Simulation summary

CdZn3S2Te2 (R3m, rhombohedral)
functional: r2SCAN+SOC
remark: doubtful: it includes the strain energy of another functional's geometry
ΔE_f: -0.65 eV per atom

InAl2PN2 (P3m1, trigonal)
functional: PET-MAD-S 1.6 (machine-learned potential)
frequency of the lowest Γ-point optical mode (negative values denote imaginary frequencies): 86.41 cm^-1